Simulation summary

DFT-LDA run on BeZn2CdS4 (space group P-42m) finished: theoretical minimum direct energy gap = 1.957 eV
evGW0@PBEsol run on tetragonal potassium azide, uniaxially strained by -3% along [100], zero transverse strain finished: theoretical minimum direct energy gap = 7.591 eV